| Formula | Symmetry | Case | Functional | Remark | ΔEf [eV atom⁻¹] |
|---|---|---|---|---|---|
| rubidium niobate | P4mm, no. 99 | - | DFT (PBE) | - | -2.50 |
| AuPd₂ | P3̄m1, no. 164 | - | PET-OMat-S (machine-learned potential) | - | -0.05 |
| Ag₄S₄Ti | I4̄2m, no. 121 | - | DFT-LDA | doubtful: it relaxed to a cell whose proportions differ from the given one's by over 8% | -0.59 |
| S₂SeSnTeZr | P3m1, no. 156 | 2:2 superlattice | optB88-vdW | doubtful: it includes the strain energy of another functional's geometry | -0.86 |
| H₄HfSn | R3̄m, no. 166 | - | DFT (r2SCAN) | - | 0.06 |
| CaCl₄Pb | R3̄m, no. 166 | 1:1 superlattice | revPBE | - | -1.70 |
| Ag2InSn | P2/c | 2 + 2 superlattice | DFT (PBEsol) | - | 0.01 |
| GePtSiTi | Pm, no. 6 | 1:1 superlattice | WC | doubtful: it includes the strain energy of another functional's geometry | -0.58 |